Computed values

[r2SCAN+rVV10] pristine Mo(110), band of the up-and-down vibration of H bonded to three Mo (mixed with the in-plane vibration of H bonded to three Mo; one mode per cell) at the reacting site after the step EtSH → SEt* + H* (EtSH dissociates at a bond to H), in-plane cell area of 1.1 nm² (remark: the product may have lower forms): share of the named motion in the band = 49 %
[r2SCAN+rVV10] SiO2(101) (α-cristobalite, 4.9 single silanols/nm²), band of the bend of OH bonded to Si (one mode per cell) at the reacting site after the step O-HfCl3* + H2S → O-HfCl2(SH)* + HCl (earlier: HfCl4 binds at O-H and loses Cl as HCl), in-plane cell area of 1.6 nm² (remark: the product may have lower forms): share of the named motion in the band = 74 %